LuTaC2 (space group R-3m, rhombohedral) / r2SCAN / density: 12.68 g/cm³ / energy above competing phases: -97 meV/atom / cohesive energy: 7.63 eV/atom / states at Fermi level: 0.13 per eV per atom
ordered Hf0.25Zr0.75N (space group R-3m, rhombohedral) / PBEsol / density: 9.02 g/cm³ / energy above competing phases: 15 meV/atom / states at Fermi level: 0.31 per eV per atom
InSbSe (space group Pm) / r2SCAN+rVV10 / magnetic moment: 0.00 μB/atom
Cd4BeS5 (space group I-4, tetragonal) / HSE06 / lattice thermal conductivity in its best direction at 300 K by the Boltzmann equation in HSE06: 7.04 W/(m K)
GdSbTe3 (space group Pnma, orthorhombic) / r2SCAN+rVV10 / shear modulus: 18 GPa / Young's modulus: 45 GPa
Co5Al3 (space group Cmmm) / r2SCAN / magnetic moment: 0.75 μB/atom
wurtz-stannite Li2CdSnS4 / AMSET without the carriers' screening of phonons (r2SCAN's bands fitted to HSE06's, with spin-orbit coupling) / mobility of electrons at 600 K by AMSET: 33 cm²/(V s) / peak power factor with electrons at 600 K by AMSET: 2.6 μW/(cm K²) / Seebeck coefficient with 10¹⁹ electrons per cm³ at 600 K by AMSET: -229 μV/K / peak figure of merit with electrons at 600 K for an assumed lattice: 0.14 / mobility of electrons at 600 K by AMSET along the second-best axis: 29 cm²/(V s) / rate at which polar phonons scatter electrons in the pure crystal at 600 K: 159.9 per ps
ScTl (space group P4/mmm) / r2SCAN / volume: 22.9 Å³/atom
Ba2ZnTeO6 (space group C2/m, monoclinic) / r2SCANh (remark: without LO-TO splitting) / highest zone-center phonon: 764 cm-1
Hf4CoGa (space group F-43m, cubic) / r2SCAN / volume: 18.9 Å³/atom
NaGaP (space group C2/m, monoclinic) / HSE06 / magnetic moment: 0.00 μB/atom
CaBi2O6 (space group P-31m) / r2SCAN / formation energy: -1.47 eV/atom
Li2MnSnO4 (space group Pc, monoclinic) / derived from displacements and Berry phases for the dielectric response (r2SCAN) / mean frequency of the polar vibrations: 340 cm⁻¹
Y2Mo3Ge4(0 1 1) (space group Pnma, orthorhombic) / r2SCAN / work function: 3.76 eV
Nb3SiN (space group Cmcm, orthorhombic) / Boltzmann equation in r2SCAN (remark: without scattering by electrons; metallic, and in good metals electrons carry most of the heat; the lattice part leaves out scattering by electrons, so may be too high) / ratio of the best direction's lattice thermal conductivity to the worst's at 300 K by the Boltzmann equation in r2SCAN: 1.88 / lattice thermal conductivity in its worst direction at 300 K by the Boltzmann equation in r2SCAN: 12.65 W/(m K) / mean lattice thermal conductivity at 300 K by the Boltzmann equation in r2SCAN: 19.63 W/(m K) / mean lattice thermal conductivity in r2SCAN at 300 K in grains of 20 nm: 5.72 W/(m K)
K3B5O8(OH)2 (space group Fdd2) / r2SCANh / theoretical band gap: 6.40 eV